Formula & Symmetry & System & Method & Remark & Result \\
\hline
gaseous InOBr & - & name: bromooxoindium & ωB97M-V//ωB97X-D3(BJ) & not checked against measurements & vertical ionisation energy (VIE) 9.37 eV; AIE (cation rearranges) 8.55 eV; electron affinity (vertical) 1.03 eV; EA_adiab 2.14 eV \\
otherwise H-covered Si(001)-2×1, with one Sb atom in the nearest like top site that isn't bonded to the site & - & reaction SiHCl3(g) → SiHCl2* + Cl* (dissociative adsorption) at the two atoms of one dimer (bare Si and bare Si), no H on Sb, 2.36 nm² cell & r²SCAN+rVV10 & not checked against measurements & adsorption energy before reaction (negative if bound) -0.39 eV; energy change on going from the separated reactants to the product -2.44 eV \\
ZrO$_{2}$:Ba (Pca2₁, 3.12% cation-site substitution, 1.56% of O sites vacant for charge balance) & - & (001) layer under equibiaxial strain of +3%, one Zr$_{31}$BaO$_{63}$ special quasi-random cell, domain-wall-free switching through Pbcm with oxygen displaced across the cation layers & PBEsol & not checked against measurements & switching barrier E$_{b}$ 143.4 meV per formula unit; total energy change on polarization reversal with the dopant configuration frozen 0.0 meV per formula unit; P$_{s}$ along c (ΔP/2) 70.7 μC/cm2 \\
a-Ta$_{2}$O$_{5}$ slab with 4.7 surface OH per nm² & - & reaction O-H* + MoO2Cl2 → O-MoO2Cl* + HCl at a full inhibitor layer of (dimethylamino)trimethylsilane (bound by SiMe3(NMe2) + H* → SiC3H9* + C2H7N; 3.9 per nm²), surface cell area 1.27 nm², p = 10 Pa & transition-state theory on optB88-vdW//r²SCAN+rVV10 & not checked against measurements; from a constrained structure, not a true saddle; one patch of a glass that a learned potential made; the constraint may raise the top; the slab has a lower form; the true top may be higher; with estimated vibrations & Arrhenius activation energy referenced to the adsorbed state at 400 °C 2.58 eV; common logarithm of the forward reaction rate coefficient (per second, from the adsorbed state) at 400 °C -8.5; log10 of the reaction probability at 400 °C -22.0 \\
m-zirconia & - & Te$_\text{O}$, 4-coordinate O site, mean O–Zr bond length 2.21 Å, spin-only moments 1 μB (charge +5) and 0 μB (charge +4), charge +4 in a higher-lying local minimum & HISS & it has rearranged away from the named sites; one charge is never the lowest (negative U); an unsure charge correction; the host also self-traps holes; such values missed their lab check & classical (Franck-Condon) emission energy for radiative hole capture at charge +4 0.76 eV; vertical excitation energy from the VBM to the defect level, initial charge state +5 2.76 eV \\
hexagonal rhodium monoboride & - & structure optimized with r2SCAN & r²SCAN + Boltzmann transport with a constant mean free path & this method missed its lab check; the bands' parts of the mean Hall coefficient nearly cancel, so unequal scattering could change even its sign & 295 K Hall concentration (unsigned, from the mean Hall coefficient) 5.43 ×10²² cm⁻³; 295 K Hall mobility per nm of MFP 0.629 cm²/(V s) \\
intermediate of the gas-phase ligand exchange Ni(tmeda)Cl2 + AlH3 → NiH(tmeda)Cl + AlH2Cl & - & triplet, with both the old and the new bonds; tmeda: tetramethylethylenediamine & ωB97X-D3(BJ) & - & interatomic distance R(Ni-Cl) for the bond cleaved during the reaction 2.51 Å; Mayer bond order of the reaction's scissile Ni–Cl bond 0.35; interatomic distance R(Al-H) for the bond cleaved during the reaction 1.69 Å; Mayer bond order of the reaction's scissile Al–H bond 0.53; r_Ni–H (bond formed during the reaction) 1.69 Å; Mayer bond order of the new Ni–H bond made by the reaction 0.43 \\
isolated neutral Mg–Mg diatomic system & - & lowest-energy state found, with respect to the isolated atoms & scalar-relativistic PBE0 & not checked against measurements & interaction potential at an internuclear distance of 1.4 Å 12.34 eV; interaction potential at an internuclear distance of 1.5 Å 9.806 eV; interaction potential at an internuclear distance of 1.6 Å 7.848 eV; interaction potential at an internuclear distance of 1.8 Å 5.047 eV; interaction potential at an internuclear distance of 2 Å 3.268 eV; interaction potential at an internuclear distance of 2.2 Å 1.900 eV \\
initially unpassivated platinum (111) surface with oxygen adsorbed to an areal density of 22.5 atoms/nm² & - & reaction H2O(g) → O(surface) + H2(g), 0.80 nm² supercell & rev-vdW-DF2//r²SCAN+rVV10 & r2SCAN+rVV10 missed its lab check; a rebuilt layer, which a real surface needn't reach; r2SCAN+rVV10's magnetism here may be an artefact & mean ΔE$_{rxn}$ from zero up to this coverage 1.62 eV \\
clean Si(001)-2×1, strained by +3.0% in its plane & - & neutral Ge atom on Si's site, 2.51 nm² cell & HSE06-D3(BJ)//r²SCAN+rVV10 & r2SCAN+rVV10 missed its lab check & segregation energy to the 6th atomic layer from the 9th (negative = energetically favored) 0.00 eV \\
third transition state for cleavage of the Si–O bond in the SiO$_{2}$ cluster model Si(OH)$_{3}$-OSiH$_{3}$ by H$_{2}$PO$_{4}$⁻ in aqueous solution & - & 3 further explicit waters, etchant at 1 mol/L, associative path; at this point: Si-O breaks & B3LYP-D4/C-PCM & - & interatomic distance r(Si-O) for the bond to the departing group 2.368 Å; magnitude of the imaginary vibrational frequency 104 cm-1 \\
Cu at the coincidence interface of Ru(0001) with bcc Ta(110) & - & one solute atom per 0.76 nm², matched at 6:5 surface cells, rotated by 19.5°, Ta strained by 0.2% and -1.8% & PBEsol & the same calculation in r2SCAN missed its lab check; an idealized interface, with no sites tried inside the Ta; the conductor would break within itself first & Rice-Wang strengthening energy per solute atom (positive = strengthening, negative = embrittling), solute remaining on the Ru surface -0.43 eV \\
wurtzite AlN & P63mc & Ge on Al's site next to interstitial H, charge 0, atom: Ge with 1 H at 1.71 Å and 4 N at 1.90 to 2.00 Å, part of the defect & HSE06 ΔSCF on r²SCAN geometries & such values missed their lab check & Ge 2p XPS chemical shift vs. Ge on the Al site (q = +1) -0.95 eV \\
a single Mo adatom at a close-packed step, with Ti in every second site of its edge, of Mo(110) & - & - & transition-state theory on r²SCAN+rVV10 with PBEsol's prefactor & this method missed its lab check on barriers; the adatom is metastable, as it's lower once it enters or rearranges the surface; the program warned about an electronic state; the slab's magnetism may be an artefact; the added element's arrangement is assumed & jump rate per path over the step edge to the lower terrace at 25 °C 1.1e-26 s⁻¹; jump rate per path over the step edge to the lower terrace at 100 °C 5.9e-19 s⁻¹; jump rate per path over the step edge to the lower terrace at 250 °C 3.8e-10 s⁻¹; jump rate per path over the step edge to the lower terrace at 400 °C 2.9e-05 s⁻¹ \\
IGZO (InGaZnO$_{4}$) & P2/m & (O$_\text{i}$ + W$_\text{In}$) complex, row-ordered Ga/Zn, charge state +1, at the In site coordinated by 6 O (2.17–2.23 Å) & r2SCAN & such values missed their lab check & O 1s BE(defective) − BE(pristine), initial state only, single atom, 2nd highest value of 3 kinds of site at 3.6 Å from the defect centre 0.45 eV; initial-state O 1s core-level binding-energy shift relative to the perfect crystal (single atom 3.6 Å from the defect center, highest value among 3 inequivalent sites at that distance) 0.51 eV; initial-state O 1s core-level shift ΔE$_{B}$ with respect to the perfect crystal for the atom at 5.4 Å from the defect centre 0.47 eV \\
chlorine transfer from adsorbed CH$_{3}$Cl to the Si-terminated (10-11) surface of hexagonal MoSi$_{2}$ to form adsorbed CH$_{3}$ & - & - & harmonic transition-state theory on r²SCAN+rVV10//rev-vdW-DF2 & the same calculation in rev-vdW-DF2 missed its lab check on barriers & log10 of the forward rate coefficient in s⁻¹ at 200 °C 0.8; log10 of the forward rate coefficient in s⁻¹ at 300 °C 2.6; log10 of the forward rate coefficient in s⁻¹ at 400 °C 3.9; log10 of the site-normalized backward rate constant in s⁻¹ at unit coverages, 300 °C -14.7; log10 of the reaction probability per incident gas molecule at 300 °C -8.9 \\
bare W(110) & - & surface W atom (bonded to 10 W, and to S of the adsorbate; level with the adsorbate-free surface's top heavy atom; one of 2 alike) beside intact adsorbed PhSH, coverage 0.88 per nm² & r²SCAN on r²SCAN+rVV10 geometries & at best metastable, as a reacted form is lower & ground-state q$_{Bader}$(W) 0.16 e; Bader charge of W with the core hole (hole charge included) -0.44 e; initial-state ΔBE(W 4f7/2) range across like atoms (max − min) 0.19 eV \\
amorphous ternary oxide containing gallium and zinc in a mole ratio of 2 to 1 & - & O atom (bonded to 2 Ga and 1 Zn; 3.26 Å from the defect) (the higher in coupling of 2 such) at an O vacancy (charge +2; the missing O was bonded to 3 Ga; nearest metals Ga at 2.4 Å, Ga at 2.5 Å, Ga at 2.6 Å, Ga at 2.8 Å and Zn at 3.0 Å) & LAK on r²SCAN geometries & such values missed their lab check; a learned potential made the glass; includes a lasting rearrangement of the glass & electric quadrupole coupling constant C_Q of the O-17 nucleus 4.04 MHz \\
4H-SiC & P63mc & P on Si's site, on the 2a site with 4 C neighbours at a mean 1.88 Å, with the pure elements as reservoirs & r²SCAN with HSE06 band edges & not checked against measurements & E$_{form}$ (E$_{F}$ at midgap) 0.82 eV; thermodynamically stable charge state at E$_{F}$ = E$_{VBM}$ + E$_{g}$/2 1 e \\
beta-Si3N4 & P63/m & interstitial Ti, charge 0, spin 1, about Ci symmetry, nucleus: Si with 4 N at 1.72 to 1.76 Å, 2.8 Å from the atom with the most spin, mean of 2 alike & r²SCAN on HSE06 geometries & this charge is never the stable one; the isotropic part lacks core polarization & isotropic hyperfine interaction with the ²⁹Si nucleus 3.10 MHz; anisotropic ²⁹Si hyperfine constant b (A∥ = a + 2b) -1.27 MHz \\
gas-phase reaction InCl2(hmds) → InCl2 + hmds & - & hmds: bis(trimethylsilyl)amido & PBE0-D3(BJ) & not checked against measurements & DH_298 (bond dissociation enthalpy) 308.7 kJ mol⁻¹; ΔS$_{rxn}$ at 298 K and 1 bar 206 J/(mol K) \\
iridium (Ir) & Fm-3m & He diffusing interstitially & r²SCAN+rVV10 on rescaled r²SCAN geometries & not checked against measurements & migration barrier for 3D diffusion without ZPE correction 0.18 eV; energy barrier to diffusion in 3D with zero-point vibrational energy from r2SCAN 0.17 eV \\
gas-phase reaction MoEt4 → MoHEt3 + C2H4 & - & - & transition-state theory on PBE0-D3(BJ) & not checked against measurements & log10 k∞ (s⁻¹) at 200 °C -5.9; log10 k∞ (s⁻¹) at 300 °C -2.7; log10 k∞ (s⁻¹) at 400 °C -0.5 \\
w-AlN with 6.25% Zr and 2.08% compensating vacancies on the cation sublattice & - & (0001) film, -2% epitaxial strain, one Al$_{44}$Zr$_{3}$N$_{48}$ SQS supercell & LDA & not checked against measurements & static dielectric constant perpendicular to c at fixed strain 8.48; static relative permittivity ε$_{r}$ along c at constant strain 12.28 \\